DFT results

compound  symmetry  system  functional  remark  result
alpha-Sn  Fd-3m  -  DFT-PBEsol  -  density of states N(E) averaged over approximately E_F ± 0.4 eV 0.097 states/eV per atom
NbHf2TiO8  Pmm2  neutral missing oxygen atom (site 6 of 8), 24-atom host supercell  PBEsol+DMFT  -  maximum long-time d-shell magnetic moment in the paramagnetic phase 0.127 Bohr magnetons; maximum short-time (τ = 0) d-shell moment 1.428 Bohr magnetons
Hf4CoP  P4/mcc  (101) surface, 4.0 Å film  DFT-PBEsol  -  density of states N(E) averaged over approximately E_F ± 0.2 eV 1.035 states/eV per atom
Al4PtRu  R-3m  neutral ruthenium-on-aluminum antisite defect (10-fold site), 24-atom host supercell  hybrid DFT (HSE06)  -  density of states N(E) averaged over approximately E_F ± 0.4 eV 0.427 states/eV per atom
Al3Ga4ScN8  Cm  -  hybrid DFT (HSE06)  -  unit cell dimension a 11.69 Å; length of lattice vector b 3.191 Å; c-axis lattice parameter 11.06 Å
IrNi2CuAl4  Pmm2  neutral Ir vacancy (next to 8 Al, 3 Cu and 3 Ir), 32-atom cell, from the pure elements  DFT-PBEsol  -  defect formation energy 1.57 eV
RbSiH3 (110) surface  P21/m  film thickness 14.0 Å  TASK  -  conduction band minimum below the vacuum level 0.74 eV
RhMnCaP2 (100) surface  I-4m2  film thickness 7.9 Å  MS-B86bl  doubtful  electron work function 3.76 eV
TaNbCu3Al3  P4mm  Au substituting for Cu (next to 2 Al, 6 Cu, 2 Nb and 2 Ta), 1 in 12  DFT (r2SCAN)  -  unit cell dimension a 3.846 Å; c-axis lattice parameter 8.029 Å; ⟨d_NN⟩ (dopant site, 12-fold coordination) 2.732 Å; lattice volume change on a per-atom basis 1.394 %
SnAgSiAs3  P1  -  DFT-PBEsol  -  transverse elastic wave velocity in the polycrystal 2.178 km/s; Debye characteristic temperature from elastic data 250.1 K
Sb4STe5  C2/m  nanosheet, 1 monolayer  HLE16  -  E_vac − E_VBM 6.14 eV
Al2NiPtTi2  P-6m2  neutral aluminum-on-platinum antisite defect, 36 atoms per supercell, pure elements as reference  hybrid DFT (HSE06)  doubtful: it includes the strain energy of another functional's geometry  defect formation energy 1.96 eV
SnAu4Ag4  Imm2  -  DFT (r2SCAN)  -  calculated energy band gap 0.00 eV
AuCo2Sc4 (0001) surface  R-3m  film thickness 14.2 Å  r2SCAN+rVV10  -  electron work function 2.81 eV
Ti2ZrHfO8  P2  -  r2SCAN0  doubtful: it includes the strain energy of another functional's geometry  energy of mixing ΔE_mix (reference states: ZrTiO4 and HfTiO4, both in space group P2/c) 2.860 meV/atom
Hf2SSe3  -  neutral missing selenium atom (site 2 of 3) in a sheet, 36 atoms per supercell, pure elements as reference  DFT-PBEsol  doubtful  defect formation energy 2.94 eV